Computed values

Formula & Case & Method & Remark & Energy to desorb the etch product [eV] \\
\hline
HfF4(100) & reaction Hf(SCH3)* + 3 F* → Hf vacancy + HfF3(SCH3)(g) at a top Hf atom (originally bonded to 6 F), 1.52 nm² cell & r²SCAN+rVV10 & not checked against measurements & 3.99 \\